DFT results

* clean (10-10)-oriented GaN surface, neutral Al atom on Ga's site, lateral cell area of 1.32 nm²: ωB97M-V//r²SCAN+rVV10 (remark: r2SCAN+rVV10 missed its lab check) segregation energy from the 6th layer to the outermost layer, negative when segregation is favoured 0.32 eV, E(layer 2) − E(layer 6) -0.10 eV, energy change on moving the atom from the sixth layer to the third layer 0.04 eV, fourth-layer segregation energy, referenced to the sixth layer, negative if favourable 0.00 eV